Calculated properties

ScCoSn (space group #62) / DFT (r2SCAN) / magnetization 0.00 T / unsigned degree of spin polarisation at E_F 0.00 % / energetic preference for ferromagnetism over the lowest-lying alternative ordering -64 meV per magnetic atom
MnRhZn6 (space group #225) / DFT (r2SCAN) / magnetization 0.00 T / unsigned degree of spin polarisation at E_F 0.00 %